We ran r2SCAN on a Zn atom (bonded to 3 O; to 4 O without the defect; 3.97 Å from the defect) at interstitial H (charge -1; as a hydroxyl; nearest metals Zn at 2.5 Å, Ga at 2.8 Å, In at 2.9 Å, Zn at 3.0 Å and Ga at 3.1 Å) in a-InGaZnO4 (cooling rate 270 K/ps) (remark: such values missed their lab check; a learned potential made the glass; metals trap two of the electrons, and in HSE06 such forms are almost never as stable as charge +1; includes a lasting rearrangement of the glass) and found that its ⁶⁷Zn quadrupolar coupling constant C_Q is 41.6 MHz and its η (EFG) is 0.47.